Calculations on a freestanding (101)-oriented tetragonal Hf0.5Zr0.5O2 (P42/nmc) thin film with a thickness of 2 cation layers (alternating Hf/Zr planes, 2 F substituting for each of 4 O per 45 Å² per side, indexed to a 3.6 × 3.6 × 5.2 Å cell) with HSE06 on r2SCAN+rVV10 geometries (remark: not checked against measurements) yield a total energy of the corresponding bulk phase relative to the bulk m-phase (P21/c) of 124.8 meV per cation.

Calculations on a free-standing (110) slab of polar orthorhombic (Pca21) ZrO2 with 8 cation layers (polar axis [001], F-substituted surfaces, 3 O per 37 Å² on each face exchanged for 2 F apiece) with r2SCAN+rVV10 (remark: not checked against measurements) yield a total energy of the corresponding bulk phase relative to the bulk m-phase (P21/c) of 34.8 meV per cation.

With r2SCAN on r2SCAN+rVV10 geometries, we obtain for a freestanding (100)-oriented tetragonal HfO2 (P42/nmc) thin film with a thickness of 8 cation layers (indexed in a 3.6 × 3.6 × 5.2 Å basis, double-sided NH3 adsorption, 1 per side per 37 Å² cell) (remark: not checked against measurements) a total energy of the corresponding bulk phase relative to the bulk m-phase (P21/c) of 147.5 meV per cation.